Simulation summary

Formula	Symmetry	Case	Functional	Remark	Substitution energy E_sub [eV]
YNi₃AuB	P3̄1m, #162	C_B, 1 in every 6 substituted	PET-MAD-S 1.6 (machine-learned potential)	-	0.93
L12 PdCu₃	Pm3̄m, #221	In_Pd, 1 in every 8 substituted	r2SCAN	-	0.21
black elemental phosphorus	-	N_P, 1 in every 24 substituted	N12	doubtful: it includes the strain energy of another functional's geometry	0.87
ordered Mg₀.₃₇₅Cd₀.₃₇₅Zn₀.₂₅S	P4̄, #81	Ag_Mg (site 1 of 2), 1 in every 6 substituted	r²SCAN+D3(BJ)	-	3.98
beta-indium(II) selenide	-	Sr_In, 1 in every 16 substituted	r²SCAN+D3(BJ)	-	-0.54
Zr₂Pt₂AlBi	Fdd2, #43	Au_Pt, 1 in every 8 substituted	MACE-MPA-0 (machine-learned potential)	-	1.51
Nb3In	Pm-3n	Zr substituting for In, 1 in 8	PBEsol	doubtful	-0.13
ordered PtS₀.₂₅Se₁.₅Te₀.₂₅	P1, #1	Sb_S, 1 in every 4 substituted	r2SCAN	doubtful: it includes the strain energy of another functional's geometry	0.24
MoIrCo₃Ni₃	P4̄m2, #115	Pt_Ni (next to 4 Co, 4 Ir and 4 Ni), 1 in every 12 substituted	PET-OMat-S (machine-learned potential)	-	-0.05
ZrTi2C3	I4/mmm	Si substituting for C (next to 2 Ti and 4 Zr), 1 in 15	r2SCAN	-	3.82
CaPd₃Si₂	Imm2, #44	As_Si (site 2 of 2), 1 in every 12 substituted	r2SCAN	-	0.49
AlB2-type titanium diboride	P6/mmm, #191	P_B, 1 in every 16 substituted	MS-B86bl	-	2.71
ZrAuZn₂	F4̄3m, #216	Ni_Zn (next to 4 Au and 4 Zn), 1 in every 16 substituted	HSE06	doubtful: it includes the strain energy of another functional's geometry	-0.13
Sr₂IrCoSi₂	P4̄m2, #115	Fe_Ir, 1 in every 4 substituted	r2SCAN	-	1.86
Cu2HgSiS4	Pmn21	Pt substituting for Hg, 1 in 4	r2SCAN	-	1.15
Ti₂ZnN MAX phase	-	Bi_Zn, 1 in every 8 substituted	r2SCAN	-	-0.33